{"compound": "(0001)-oriented Lu2CoAl3 surface", "space_group": "No. 194", "system": "outermost layer Lu, subsurface Co", "method": "DFT-r2SCAN", "workfunction [eV]": 3.46}